Calculated properties

* CaCdZnNAs (space group P21/m): PET-MAD-S 1.6 (machine-learned potential) (remark: doubtful: the cell and its end members may not have kept one structure) alloy formation enthalpy from the P21/m parent compounds Ca<sub>2</sub>ZnNAs and Cd<sub>2</sub>ZnNAs -57.43 meV per atom